DFT results

SOGGA11 predicts that a neutral Ni vacancy defect (site 1 of 5) in tetragonal MnNi14As in P4/mmm (32-site supercell) has a density of electronic states g(E) within roughly 0.4 eV on either side of the Fermi level of 1.468 states/eV per atom, a spin polarization near the Fermi level of -27.05 % and a maximum spin magnetic moment on a single atom of 2.939 μB.